Ta2NbMoP4 [P3m1, #156]; DFT-PBEsol; N(E) within ~0.2 eV of E$_F$: 0.316 states/eV per atom
BiMn$_2$VO$_7$ (bismuth manganese vanadium oxide) [Cm, No. 8], (001) in-plane biaxial strain of +2%; LAK; magnetic moment per atom: 0.73 μ_B/atom